DFT results

p(2×2) buckled-dimer model of the bare Si0.5Ge0.5(100) surface, recoil ejection of Ge from the surface, kick along the outward normal to the Ge atom, which has 2 Ge-Ge and 1 Ge-Si bonds to the surface and is outermost, 1.22 nm² cell at 0 K by RPBE on r2SCAN geometries (remark: not checked against measurements) -> neutral Ge removal energy at frozen geometry 4.74 eV
dimerized Si(100) (2×1) carrying 3.4 Cl atoms/nm² on former OH sites of an adlayer of one OH and one H per dimer, with all OH lined up on one side of the row, recoil ejection of Cl from the surface, momentum imparted along the outward normal to the topmost atom, Cl, held to the surface by 1 Cl-Si bond, 1.18 nm² surface cell at 0 K by HSE06 on r2SCAN geometries (remark: the same calculation in r2SCAN missed its lab check on differences between elements' cohesive energies) -> neutral Cl removal energy at frozen geometry 4.13 eV
fluorinated monoclinic HfO2(001), with 7.6 bridging F per nm², recoil ejection of F from the surface, kick 25° from the outward normal at a random open azimuth to the F atom, which has 2 F-Hf bonds to the surface and is outermost, 1.06 nm² cell at 0 K by PBEsol on r2SCAN geometries (remark: not checked against measurements) -> neutral F removal energy at frozen geometry 7.58 eV